Calculated properties

Au-Cu-Sn-In compound Au3Cu3Sn5In (P3m1, no. 156)
functional: LAK
near-Fermi-level density of states (DOS, window half-width ≈ 0.4 eV): 0.313 states/eV per atom

Au-Ni-Sn compound Au3NiSn4 (Pmma, no. 51)
functional: MS2
near-Fermi-level density of states (DOS, window half-width ≈ 0.4 eV): 0.362 states/eV per atom